Simulation summary

With r²SCAN + T-matrix and Boltzmann transport, we obtain for a Hf(Be) center in wurtzite beryllium oxide [P6_3mc] (defect charge +2, conc. 1E20 cm-3, w/o free-carrier scattering, directional avg.) (remark: this method missed its lab check on dopants that give free carriers; the defect's scattering is probably a little low; rough, as an atom is too loosely held to be harmonic) a reduction of the lattice thermal conductivity at 300 K of 66 % and an added thermal resistivity at 300 K of 5.5 m K/kW.

With r2SCAN meta-GGA, we obtain for an In atom (bonded to 6 O; 3.22 Å from the defect) at an O vacancy holding one H (charge -1; as H on metal; the missing O was bonded to 3 In and 1 Zn; nearest metals In at 1.7 Å, In at 2.1 Å, In at 2.5 Å, In at 2.7 Å and Zn at 3.7 Å) in a-In–Ga–Zn–O with cation ratio In:Ga:Zn = 3:1:2 (remark: not checked against measurements; a learned potential made the glass; it may ionize in a larger cell; metals trap two of the electrons, and in HSE06 such forms are almost never as stable as charge +1; without the cell's charged background, about 0.2 eV higher per unit of positive charge; with the core hole its sign may differ) an initial-state In 1s binding-energy shift (relative to its element's mean in the defect-free film) of -0.53 eV and an initial-state In 1s binding-energy shift (relative to the same atom without the defect) of -0.17 eV.

Calculations on the reaction Hf(C2H5)2* + F* + C2H6(g) → Hf(C2H5)3* + HF(g) at a top Hf atom (originally bonded to already come out onto the surface, 6.3 Å from its site, and has 6 F) on fluorinated monoclinic HfO2(-111), with 18.3 F per nm² (in a rebuilt form of the surface, 1.31 nm² cell) with r²SCAN+rVV10 (remark: not checked against measurements; the surface has many rebuilt forms, and lower ones may exist; the surface is metastable, as it has a lower form) yield a reaction energy of the ligand's uptake of 2.61 eV.

With RPBE//rev-vdW-DF2, we obtain for the reaction Co(acac)3(g) + Si2H6(g) → CoSi2(s) + 2 CH3CCH(g) + 3 CH2CO(g) + 3 CO(g) + 13/2 H2(g) (acac: acetylacetonate) (remark: this method missed its lab check, putting depositions too far uphill) an electronic reaction energy of 9.42 eV, a reaction free energy with each gas at 1 bar (200 °C) of -0.96 eV, a reaction free energy with each gas at 1 bar (300 °C) of -2.79 eV and a reaction free energy with each gas at 1 bar (400 °C) of -4.63 eV.

Calculations on an In atom (neighbours O at 2.00, 2.03, 2.15 and 2.20 Å; nearest metal Zn at 3.11 Å; 2.33 Å from the defect) at an O vacancy (charge +2; the missing O was bonded to 1 In, 1 Ga and 1 Zn; nearest metals In at 2.3 Å, Zn at 2.4 Å, Ga at 2.8 Å, In at 3.1 Å and Ga at 3.4 Å) in amorphous InGaZnO4 of low density (5.24 g/cm³) with LAK on r²SCAN geometries (remark: such values missed their lab check, which had only other elements; a learned potential made the glass) yield a quadrupole coupling C_Q of ¹¹⁵In of 650 MHz and a field-gradient asymmetry η of 0.56.

Calculations on the etch step (*O)3SiCl + HCl(g) → (*O)2SiCl2 + *OH (HCl breaking the Si-O back bond) on α-cristobalite SiO2 cut along the (101) plane and hydroxylated to 4.9 Q³ Si–OH groups per nm² (1.63 nm² surface cell) with transition-state theory on HSE06-D3(BJ)//r²SCAN+rVV10 (remark: r2SCAN+rVV10 missed its lab check on barriers) yield a log10 of the rate of crossing the barrier in s⁻¹ (from the gas at 1 Torr, per free site, 25 °C) of -22.8, a log10 of the rate of crossing the barrier in s⁻¹ (from the gas at 1 Torr, per free site, 250 °C) of -12.2, a log10 of the rate of crossing the barrier in s⁻¹ (from the gas at 1 Torr, per free site, 600 °C) of -6.4, a log10 of the rate constant of crossing the barrier in s⁻¹ (from the adsorbed state, 25 °C) of -18.4, a log10 of the rate constant of crossing the barrier in s⁻¹ (from the adsorbed state, 250 °C) of -5.4 and a log10 of the rate constant of crossing the barrier in s⁻¹ (from the adsorbed state, 600 °C) of 1.4.

With scalar-relativistic Hartree-Fock, we obtain for an isolated neutral C–O atom pair (lowest electronic state obtained, classical binary collision, repulsive part of the potential only, energy in the centre-of-mass frame) (remark: not checked against measurements) a momentum-transfer cross section (at 100 eV) of 1.12 Å², a momentum-transfer cross section (at 300 eV) of 0.630 Å², a momentum-transfer cross section (at 1000 eV) of 0.231 Å² and a momentum-transfer cross section (at 3000 eV) of 0.0759 Å².

Calculations on the in-layer N interstitial in free-standing WSi2N4 monolayer with rev-vdW-DF2 (remark: the same atoms are lower as another defect; not checked against measurements) yield a formation energy when neutral (from N2 gas) of 5.77 eV.

Calculations on the reaction Zr(CH3)2* + F* + CH4(g) → Zr(CH3)3* + HF(g) at a top Zr atom (originally bonded to 6 F) on (100) face of β-ZrF4 (1.54 nm² surface cell) with ωB97M-V//r²SCAN+rVV10 (remark: not checked against measurements) yield a reaction energy of the ligand's uptake of 3.06 eV.

Calculations on a free-standing (111) film of 5 cation layers cut from monoclinic (P21/c) ZrO2 (with 6 H2O taken up on each face per 49 Å² cell) with r²SCAN+rVV10 (remark: not checked against measurements) yield a mean bond length in cation layer 1 (counted from the surface, mean of both faces) of 2.146 Å, a mean bond length in cation layer 2 (counted from the surface, mean of both faces) of 2.138 Å and a mean bond length in cation layer 3 (counted from the surface, mean of both faces) of 2.140 Å.

With HSE06 hybrid DFT, we obtain for Ti_Ga near the a-HfO2/a-InGa3Zn2O8 interface (3.0 angstroms inside the InGa3Zn2O8 (amorphous) from interface 1) (remark: one site in one model; shallow levels aren't counted) a stable charge across the gap of amorphous InGa3Zn2O8 of 1 e.

With r2SCAN meta-GGA, we obtain for an O atom (neighbours Ga at 1.87 Å (which has 3 O), Zn at 1.94 Å (4 O), Zn at 1.95 Å (3 O); 2.6 Å from the defect) at an O vacancy holding one H (charge 0; as H on metal; the missing O was bonded to 2 Ga and 1 Zn; nearest metals Zn at 1.9 Å, Ga at 2.0 Å, Ga at 2.0 Å, Zn at 2.5 Å and Ga at 3.3 Å) in amorphous Ga-Zn oxide (Ga:Zn = 1:2) (remark: a learned potential made the glass; it may ionize in a larger cell; this form is never the stable one in HSE06) a net s spin on the atom (in its PAW sphere) of 0.005 electrons and a net p spin on the atom (in its PAW sphere) of 0.051 electrons.

With harmonic transition-state theory on RPBE//rev-vdW-DF2, we obtain for the reaction MoCp(CO)2(NO)* + O* → Mo(cyclo[CCHCHCHCH])(CO)2(NO)* + OH* on Mo(110) (remark: a ligand is bound by another atom than usual; a much lower path may exist; further bonds break past the saddle) a log10 of the backward rate constant in s⁻¹ (300 °C, per site at unit coverages) of 3.2.

Calculations on the Σ77 (8-23)[11-2] symmetric tilt grain boundary in fcc Cu with DFT (PBEsol) (remark: the same calculation in r2SCAN missed its lab check) yield a grain boundary energy of 0.846 J/m².

Calculations on an O atom (neighbours Zn at 1.95 Å (which has 4 O), Zn at 2.00 Å (4 O), In at 2.20 Å (4 O), In at 2.23 Å (6 O); 3.61 Å from the defect) at an O vacancy (charge +1; the missing O was bonded to 2 In and 2 Zn; nearest metals In at 1.8 Å, Zn at 2.0 Å, In at 2.6 Å, Zn at 3.0 Å and Zn at 3.0 Å) in amorphous indium-zinc oxide (1:2 In:Zn) with r2SCAN meta-GGA (remark: not checked against measurements; a learned potential made the glass; this form is never the stable one in HSE06) yield an isotropic ¹⁷O hyperfine coupling of -35.3 MHz, a principal ¹⁷O hyperfine value (smallest in size) of -21.8 MHz, a principal ¹⁷O hyperfine value (middle in size) of -21.9 MHz and a principal ¹⁷O hyperfine value (largest in size) of -62.2 MHz.

With ωB97X-D3(BJ), we obtain for the gas-phase abstraction MoO2Br2 + CH3 → MoO2Br + CH3Br a Hirshfeld charge on the Mo in the first product of 0.83 e, a C-Br distance (new bond in the second product) of 1.93 Å, a C-Br Mayer bond order (new bond in the second product) of 1.00 and a Hirshfeld charge on the C in the second product of -0.10 e.